DFT-r2SCAN run on (010) EuSn surface (Cmcm), Eu termination above Sn finished: vacuum work function = 2.39 eV